DFT results

According to r²SCAN ΔSCF on r²SCAN+rVV10 geometries, a surface Al atom (bonded to 3 O, and to S of the adsorbate; 0.2 Å below the adsorbate-free surface's top heavy atom) beside intact adsorbed H2S on bare non-crystalline Al2O3 (adsorbed at an areal density of 0.90/nm²) (remark: its lab check passed, but had no case like this; one small patch, and a learned potential made the glass; its calibration, in a metal, may not carry over; at best metastable, as a reacted form is lower) has a core-level Al 2p3/2 binding energy (from the vacuum level of the adsorbate-free surface, calibrated to one measured line) of 79.45 eV.